- ordered AlP0.25As0.5Sb0.25 [I-42m]: MACE-MPA-0 (machine-learned potential) Hill-averaged shear modulus G_H 35.89 GPa, Hill Young's modulus E_H 93.19 GPa, stiffness matrix element C11 108.5 GPa, stiffness matrix element C12 59.97 GPa, stiffness matrix element C13 62.51 GPa, stiffness matrix element C33 105.8 GPa
- Fe1 Mn4 Ta5 [P4/mmm]: GGA-PBEsol v_t (polycrystal) 2.776 km s⁻¹, Debye temperature (elastic) 385.2 K